Simulation summary

Ge₇Si₅ (Pm, monoclinic), neutral Ge vacancy (site 6 of 7), 24 atoms per supercell / hybrid DFT (HSE06) / calculated HOMO-LUMO energy gap ΔEHL: 0.000 eV
ordered Cd₀.₂₅Hg₀.₇₅Se (I4̄2m, tetragonal), In replacing Cd, sublattice concentration 1/4 / N12 / calculated HOMO-LUMO energy gap ΔEHL: 0.000 eV
In₆P₂As₃Sb (P4̄m2, tetragonal), neutral In-on-As antisite defect (site 2 of 2), 24 atoms per supercell / TPSSh (remark: doubtful: a hybrid seldom loses a moment, so this one has probably kept a false state from its start) / calculated HOMO-LUMO energy gap ΔEHL: 0.000 eV / cell spin magnetic moment: 0.000 Bohr magnetons / maximum local spin moment: 0.000 Bohr magnetons
ordered In₀.₇₅Al₀.₂₅P₀.₇₅Sb₀.₂₅ (Cm, monoclinic), neutral P-on-Al antisite defect, 32 atoms per supercell / DFT (r2SCAN) / calculated HOMO-LUMO energy gap ΔEHL: 0.115 eV